Simulation summary

PBEsol run on gold aluminum manganese oxide AuAlMn₃O₈ in Cm, no. 8 finished: formation energy per atom = -1.63 eV atom⁻¹
PBE run on ordered W₀.₅Mo₀.₅N in P-3m1, no. 164, under biaxial strain of -0.5% in the (0001) plane finished: lattice parameter a = 2.845 angstrom, c-axis lattice parameter = 5.764 angstrom, mass per unit volume = 12.65 g/cm^3, average nearest-neighbor distance = 2.182 angstrom, minimum distance from N to its nearest neighbors = 2.180 angstrom, largest N–ligand distance in the first coordination shell = 2.190 angstrom
r²SCAN run on cubic rubidium lead iodide finished: lowest ω_opt(Γ) (< 0 if imaginary) = -29.00 cm⁻¹
PBEsol run on hafnium tantalum nitride HfTaN₂ in C2/m, no. 12 finished: atomic volume = 11.2 Å³/atom